First-principles data

orthorhombic Al1 Bi3 S6 (space group Cmc21) / r²SCAN shifted to the HSE06 gap + spin-orbit coupling / refractive index in the long-wavelength limit 3.40 / ε∞ 11.5 / real refractive index (589 nm) 4.51 / double refraction at long wavelengths 0.079 / birefringence Δn at 589 nm 0.127 / direct absorption onset at α = 1 μm⁻¹ 1.72 eV
Rb3AuSn4 (space group Pmmn) / r²SCAN shifted to the HSE06 gap / refractive index in the long-wavelength limit 3.31 / ε∞ 10.9 / real refractive index (589 nm) 3.07 / double refraction at long wavelengths 1.119 / birefringence Δn at 589 nm 0.584 / direct absorption onset at α = 1 μm⁻¹ 1.24 eV